Computed values

| Compound | Space group | System | Method | Result |
|---|---|---|---|---|
| 2H-SnS2 | P-3m1 | - | r²SCAN+rVV10 | orientationally averaged effective hole mass (harmonic average) 1.335 m_e |
| CsSnP | #129 | - | GGA-PBEsol | orientationally averaged effective hole mass (harmonic average) 0.890 m_e; G_VRH 7.58 GPa; Young's modulus E in the Hill approximation 18.91 GPa; C11 21.09 GPa; C12 9.16 GPa |
| zinc-blende AlP | F-43m | at 0.5 GPa | GGA-PBEsol | orientationally averaged effective hole mass (harmonic average) 0.345 m_e |
| cadmium thioaluminate | #227 | at the lattice parameters of ZnAl₂S₄ | DFT-LDA | orientationally averaged effective hole mass (harmonic average) 0.596 m_e |
| YScIn2N4 | P4mm | - | r²SCAN | orientationally averaged effective hole mass (harmonic average) 0.745 m_e |
| MgZnSe2 | Cm | - | GLLB-SC | orientationally averaged effective hole mass (harmonic average) 0.465 m_e |
| zinc-blende Si₀.₅Ge₀.₅ | - | biaxial ε∥ = +1%, (001) plane | GLLB-SC | orientationally averaged effective hole mass (harmonic average) 0.157 m_e |
| AlScIn2N4 | I-4m2 | - | GGA-PBEsol | orientationally averaged effective hole mass (harmonic average) 0.795 m_e |